Calculated properties

clean W(110), ordered monolayer of the phosphonic acid C11H23O3P (R-PO(OH)2 → RPO3H* + ½ H2, R = undec-10-enyl), Γ = 3.54 molecules nm⁻², 1/cell / rev-vdW-DF2 (remark: not checked against measurements) / average reaction energy per adsorbate (uncoated surface and gas as reference, negative = favourable) -3.50 eV / ΔE_rxn per unit area (vs uncoated surface + gas, negative if exothermic) -12.4 eV/nm² / substrate workfunction (WF) before SAM deposition 5.06 eV
gaseous InMe2(tBu), name: (tert-butyl)dimethylindium / G0W0@ωB97X-D3(BJ)//ωB97X-D3(BJ) / ionisation energy of occupied level 1, counted from the highest, degenerate levels grouped 8.2 eV
hexagonal Al₀.₆₇Sc₀.₃₃N (layered, basal planes fixed flat) with site occupancies of 8.33% Si (cation) and 8.33% C (anion), σ = 0, single SQS configuration, Al₂₈Sc₁₆Si₄C₄N₄₄ / HSE06 on r2SCAN+rVV10 geometries (remark: not checked against measurements) / VBM relative to wurtzite, aligned at the anions 0.66 eV / ΔE_c relative to wurtzite (anion-aligned) -0.15 eV
H/Si(100)-(2×1) at 1 ML coverage (one H on each dimerized Si), band of the bend of SiH bonded to three Si (6 modes per cell) at the reacting site after the step Si-H* + Hf(OMe)4 → Si-Hf(OMe)3* + MeOH, A_cell = 1.2 nm² / r2SCAN+rVV10 (remark: the product may have lower forms) / intensity-weighted average harmonic wavenumber 623 cm^-1 / harmonic wavenumber with deuterium substituted for hydrogen 461 cm^-1
amorphous InGaZnO4 with 6.9 OH per nm², band of the Ga-O stretch of OH bonded to Ga (the higher in wavenumber of 2 such; one mode per cell) at the reacting site before the step O-H* + O-ZnEt* → (O)2Zn* + C2H6 (earlier: ZnEt2 binds at O-H and loses Et as C2H6), 1.2 nm² cell / rev-vdW-DF2 (remark: one small patch, and a learned potential made the glass) / ⟨d⟩ of the stretching bonds 1.805 Å
zinc-blende GaAs in F-43m, C on As's site next to a vacancy of As, net spin 0 μB at charge 0 and 1 μB at charge -1, in a metastable form at charge 0 / DFT (r2SCAN) (remark: one charge is never the lowest (negative U); other motions may carry the capture; such barriers missed their lab check, and real ones can be far lower) / Marcus barrier for valence-band hole capture by the -1 charge state 0.13 eV
the gas-phase dissociative ionization e⁻ + SbCl3(PMe3) → SbCl3 + PMe3⁺ + 2 e⁻ / PBE0-D3(BJ)//ωB97X-D3(BJ) (remark: not checked against measurements) / thermochemical threshold at 0 K 8.39 eV
bare rutile TiO2(110), surface O atom (bonded to H and 2 Ti; donating an H bond to N; level with the adsorbate-free surface's top heavy atom) beside the adsorbed product of the step NH3 → NH2* + H* (NH3 dissociates at a bond to H), coverage 0.87 per nm² / r2SCAN on r2SCAN+rVV10 geometries (remark: the product may have lower forms) / ground-state QTAIM charge of O -1.30 e / Bader charge on O in the core-hole state, including the charge of the hole -0.83 e
aluminum nitride in P6₃mc, No. 186, Al PKA, wurtzite, PKA bonded to 4 N, 192-atom supercell at 0 K, recoil direction [-0.73 1 -0.27 -0.28], 43° from the direction to a bonded neighbor, impact parameter 1.0 Å with the N atom 3.5 Å ahead, single trajectory at a PKA energy of 88.7 eV / HSE06 on r2SCAN geometries (remark: not checked against measurements) / stored defect energy after relaxation 7.45 eV
reaction Ni(CO)* → Ni* + CO* on Si-terminated NiSi2(111) precovered with 15.6 Ni per nm², lateral cell area: 1.15 nm² / harmonic transition-state theory on rev-vdW-DF2 (remark: this method missed its lab check on clean surfaces' barriers) / 200 °C forward rate constant, log10(k/s⁻¹) 2.6 / 300 °C forward rate constant, log10(k/s⁻¹) 4.2 / 400 °C forward rate constant, log10(k/s⁻¹) 5.4 / log10 of the reverse rate coefficient in s⁻¹ per surface site at 300 °C, for unit coverages of the reacting species 6.7
Al₂O₃ film on the Al₀.₂₅Ga₀.₇₅N(0001) substrate, Ga atom (bonded to 1 O at 1.84 Å and 3 N at 1.94 Å; bonded to the added O; 1.1 Å into the Al0.25Ga0.75N from the interface at the Ga face (0001) of Al0.25Ga0.75N) at a Ga dangling bond (backed by three N) with added OH (charge 0; 0.3 Å into the amorphous Al2O3 from the interface at the Ga face (0001) of Al0.25Ga0.75N) in a stack / HSE06 ΔSCF (remark: atoms' shifts narrowly missed their lab check; one small model of the interface; the glass has partly ordered) / Ga 2p binding energy shift referenced to the average in the interior of defect-free Al₀.₂₅Ga₀.₇₅N 0.23 eV
NF₃/MgO(100), clean surface, molecular adsorption, coverage 0.71 nm⁻² / r2SCAN+rVV10 (remark: not checked against measurements; at best metastable, as a reacted form is lower in r2SCAN+rVV10) / adsorption energy E_ads (negative = exothermic) -0.33 eV
F-decorated O vacancy near the interface of amorphous ZrO₂ on amorphous Al₂O₃, 5.2 Å deep in a-Al₂O₃, measured from interface 1 / hybrid DFT (HSE06) (remark: one site in one model) / spin-only total magnetic moment of the supercell, charge state +3 0.00 μB / distance from the F atom to its nearest bonded neighbor, Al, in the +3 charge state 1.787 Å / IAO charge of the F atom, charge state +3 -0.47 e
ZrSi2 in Cmcm, Cr migration by the vacancy mechanism, on Zr's site, paired with a vacancy of Zr, axes c < a < b, rich limits set by the pure elements or spontaneous vacancies, ignoring other compounds / DFT (r2SCAN) (remark: this method missed its lab check; may not be converged with the cell's size; an upper bound; diffusion in real samples may be far faster) / activation energy for diffusion including vacancy formation in the zirconium-rich limit 7.18 eV / activation energy for diffusion including vacancy formation in the silicon-rich limit 5.59 eV
ferroelectric orthorhombic (Pca2_1) Hf₀.₅Zr₀.₅O₂(001) sandwiched between short-circuited Si-terminated CoSi₂(001) electrodes, 8 cation planes thick, ordered alloy, fluorite-type CoSi2 strained to fit the film, abrupt single-domain model, polarization counted from cubic fluorite, with 1/2 O removed and 1/2 F added for each outermost cation at its top interface, polarized away from the top interface / r2SCAN+rVV10 (remark: not checked against measurements; the electrode is strained by up to 5.1%) / internal electric field along the film normal (positive along the polarization) 1.8 MV/cm
monoclinic hafnium oxide in P2₁/c, No. 14, pair made of Ca at the Hf position and N at the O position, lowest-energy configuration for each charge state / hybrid DFT (HSE06) (remark: not checked against measurements) / (+/0) charge transition level above the VBM 2.07 eV / pressure dependence of the (+1/0) level above E_V, d(E_T − E_V)/dP -24 meV/GPa / pressure coefficient of E_C − ε(+1/0) 25 meV/GPa
oxidative addition of CH₃CH₂I to Rh(hfac)(CO) in the gas phase, giving Rh(C₂H₅)(hfac)I(CO), hfac: hexafluoroacetylacetonate / ωB97X-D3(BJ) / Hirshfeld charge of Rh in the first reactant 0.31 e / length of the reacting C–I bond in the second reactant 2.13 Å / Mayer's bond order for the reacting carbon-iodine bond in the second-listed reactant 1.03 / C Hirshfeld charge (reaction site, second reactant) -0.08 e
Ge(100)-(2×1), with one SH and one H on each dimer, and every SH on the same side of the row, band of the rock of CH3 bonded to N (mixed with the antisymmetric deformation of CH3 bonded to N; the highest in wavenumber of 3 such; 3 modes per cell) at the reacting site after the step S-H* + Hf(NMe2)4 → S-Hf(NMe2)3* + HNMe2, 1.3 nm² cell / r2SCAN+rVV10 (remark: the product may have lower forms) / intensity-weighted average harmonic wavenumber 1284 cm^-1
4H-silicon carbide, pair made of S at the C position and a C vacancy defect, 4H polytype, charge +1, spin 1/2, on the hexagonal site of C and the quasi-cubic site of C, about Cs symmetry, nucleus: Si with 3 C at 1.88 to 1.91 Å, with the most spin, mean of 2 alike / DD-PBE0 on HSE06 geometries (remark: the isotropic part lacks core polarization) / Fermi-contact hyperfine coupling a for silicon-29 -211 MHz / silicon-29 dipolar hyperfine coupling constant (A∥ − A_iso)/2 -28.4 MHz
fluorinated wurtzite ZnO(101̄0) with 11.9 F per nm², C atom (bonded to 3 H and C; one of 2 alike) of intact adsorbed acetylacetone (enol), adsorption density 0.75 nm⁻² / r2SCAN on r2SCAN+rVV10 geometries (remark: the surface is metastable, as it has a lower form; at best metastable, as a reacted form is lower; a bond of the surface opens) / ground-state QTAIM charge of C 0.00 e / Bader charge on C in the core-hole state, including the charge of the hole -1.15 e / ΔN_Bader of the adsorbate (core-hole state minus ground state, overestimates charge transfer) 0.10 / initial-state C 1s CLS range over like atoms (max − min) 0.31 eV
hydroxylated α-Al₂O₃(0001) (15.3 bridging OH/nm²), C atom (in C4H13AlNO; bonded to 3 H and C) of the adsorbed product of the step O-AlH2(NEtMe2)* + H2O → O-AlH(OH)(NEtMe2)* + H2 (earlier: AlH3(NEtMe2) binds at O-H and loses H as H2), adsorption density 0.73 nm⁻² / PBEsol ΔSCF on r2SCAN+rVV10 geometries (remark: its lab check passed, but had no case like this; the product may have lower forms) / E_B(C 1s) (adsorbate-free surface E_vac = 0, calibrated to one experimental line) 289.12 eV
regular O atom near the interface of SiO2 on 4H-SiC(1-100), 2.0 Å into the amorphous SiO2 from interface 1, total charge +1, reaction: among the atoms of H in a bond of the channel, a step that breaks C-H and forms O-H / DFT (r2SCAN) (remark: one path at one site in one model; the products have a lower arrangement; not checked against measurements) / reaction energy, ΔE 0.29 eV
encounter complex of Ru(PF₃)₄ and HCl en route to the oxidative-addition product RuHCl(PF₃)₄ in the gas phase, singlet spin state / ωB97M-V//ωB97X-D3(BJ) (remark: not checked against measurements) / relative enthalpy ΔH at 298 K (isolated reactants taken as zero) -50.9 kJ/mol
Ru₂Al₃ in I4/mmm, No. 139, Pd at the Al position, most favorable crystallographically distinct site / DFT (r2SCAN) / Bader charge on Pd -1.47 e / magnetic moment on the Pd atom 0 μB / relaxation volume ΔV_rel 1.6 Å3 / shortest Pd-Al interatomic distance 2.52 Å / shortest Pd-Ru interatomic distance 2.71 Å